DFT results

orthorhombic Ga₄PAs₂Sb (space group Amm2), neutral vacant arsenic site (Va_{As}), 32-atom simulation cell, with respect to the elemental phases by r²SCAN => formation enthalpy 2.82 eV
Sn7Si9 (space group Cm), neutral Sn-on-Si antisite (site 2 of 9), 48-atom cell, Si-rich by r²SCAN+rVV10 (remark: doubtful: it includes the strain energy of another functional's geometry) => formation enthalpy -0.37 eV
Ti12AgIn3 (space group P4/mmm), Cd substituting for In (site 2 of 2), 1 in 6 by SOGGA11 => density of electronic states g(E) within roughly 0.4 eV on either side of the Fermi level 1.392 states/eV per atom
rhombohedral La₂Zr₃Zn₂ (space group R3m) by HSE12s => calculated band gap Eg 0.00 eV
La2Ni2GeAs (space group P-6m2), Sr substituting for La, 1 in 8 by PET-OMat-S (machine-learned potential) => substitutional energy 0.95 eV
Pt₂Pd₃Zn₂, (100)-oriented slab, ca. 13 Å thick, in the ordered crystal's own setting, outermost Pd sites occupied by Ni by vdW-DF-cx => work function Φ 4.27 eV
MgAg2TeSe4 (space group Imma) by PET-OMat-S (machine-learned potential) => lowest ω_opt(Γ) (< 0 if imaginary) 33.06 cm^-1
rhombohedral Zn₄RuO₆ (space group R-3c) by r²SCAN (remark: doubtful) => density of electronic states g(E) within roughly 0.4 eV on either side of the Fermi level 0.210 states/eV per atom
BaLiCuAs2 (space group P4/nmm) by PBEsol+D3(BJ) => density of electronic states g(E) within roughly 0.4 eV on either side of the Fermi level 0.393 states/eV per atom
trigonal Mn₂Rh₃Ge (space group P-3m1) by GGA-PBEsol => lattice parameter along the a axis 4.234 angstrom, unit-cell parameter c 5.199 angstrom, ρ_calc 10.11 g/cm³, average nearest-neighbor distance 2.585 angstrom, shortest interatomic distance 2.584 angstrom
monoclinic Ti₂IrSi₂ (space group C2/m) by PET-OMAD-S (machine-learned potential) => lowest ω_opt(Γ) (< 0 if imaginary) 101.8 cm^-1
rhombohedral MnFe₂Ni₂ (space group R-3m), ruthenium-on-iron substitution (Ru_{Fe}), 1-in-14 replacement by GGA-PBEsol => density of electronic states g(E) within roughly 0.4 eV on either side of the Fermi level 1.410 states/eV per atom, electron spin polarization in an energy window around EF -0.43 %, max. atomic spin moment ms 2.400 μ_B
monoclinic Be₂HgZnTe₄ (space group Cm) by r²SCAN => average electron effective mass 0.14 m_e
Pd2GeO6 (space group C2/m) by HSEsol => calculated smallest direct gap 3.184 eV, direction-averaged hole mass mh (harmonic mean) 2.287 m_e
tetragonal Sc₅FeZn₄ (space group P4/mmm), cadmium-on-zinc substitution (Cd_{Zn}) (next to 8 Sc and 6 Zn), 1-in-16 replacement by MACE-MPA-0 (machine-learned potential) => substitutional energy 0.33 eV
trigonal Ga₈P₂As₃Sb₃ (space group P3m1), neutral antimony self-interstitial (Sbᵢ), 48-atom simulation cell, with respect to the elemental phases by GGA-PBEsol (remark: doubtful: the cell, or its vacuum, may be too small for this result) => formation enthalpy 2.46 eV